First-principles data

1. Ba3Mo2O9 [No. 167], gap: HSE06, wavelength: 589, thickness: 500: r2SCAN with independent particles and HSE06's gap, at 589 nm refractive index n at 589 nm (below the direct band gap) 2.15, double refraction at 589 nm (if that is longer than the direct-gap wavelength) 0.130
2. TiPt2Cu [No. 139]: r2SCAN+rVV10 shear modulus 99 GPa, modulus of elasticity 260 GPa
3. NaAgAl2Se4 [No. 82]: DD-r2SCANH with spin-orbit coupling calculated bandgap 3.5 eV
4. Co2Be [No. 139], (107)-oriented surface: r²SCAN WF 4.5 eV